the magnesium zinc nitride MgZn2N2 (space group P-3m1) was studied in HSE06, where its volume per atom equals 10.9 Å3/atom.